Calculated properties

- Fe2SbSe3 (space group Pm): r2SCAN nearest neighbours (Fe–Se) 2.38 Å, nearest neighbours (Sb–Se) 2.64 Å
- LaRh4Cu (space group P-6m2): r2SCAN electrons per atom (filled shells, Cu 3d) 9.7, band centre from the Fermi level (filled shells, Cu 3d) -2.81 eV
- Cs3LaBr6 (space group C2/c): r2SCAN+rVV10 energy above hull 16 meV/atom, cohesive energy 3.72 eV/atom, density 4.11 g/cm³
- CrW2Se4S2 (space group Pc): r2SCAN+rVV10 volume 19.5 Å³/atom
- SrPt(PO4)2 (space group C2/c): r2SCAN hole mass (along b) 2.1 m_e, hole mass (along c) 3.0 m_e
- Cs3RbCd2Cl8 (space group P-3m1): r2SCAN+rVV10 formation energy -1.90 eV/atom
- V3W3Al (space group P-1): r2SCAN field gradient Vzz (Al) -0.23 ×10²¹ V/m², field gradient's asymmetry (Al) 0.67, quadrupole coupling size (Al) 0.825 MHz, highest NQR line (Al) 0.231 MHz
- Sr2TcO4 (space group I4/mmm): r2SCAN mean Bader charge (Sr) 1.60 e, mean Bader charge (Tc) 2.07 e, mean Bader charge (O) -1.32 e
- Ag5BiTe4 (space group Pmmn): r2SCAN+rVV10 nearest neighbours (Ag–Te) 2.74 Å, nearest neighbours (Bi–Te) 2.98 Å
- K2PdF5 (space group P4/mmm): HSE06 calculated least direct gap 2.82 eV
- AgPtF6 (space group P-1): r2SCAN formation energy -1.47 eV/atom
- CaScCr2O8 (space group I-4m2): r2SCAN+U unscreened plasma energy of free electrons 0.52 eV, lowest plasmon 9.04 eV, interband onset 0.52 eV, sunlight absorbed by an opaque piece 82 %, daylight through a 10 nm film 86 %, width of hyperbolic range 0.00 eV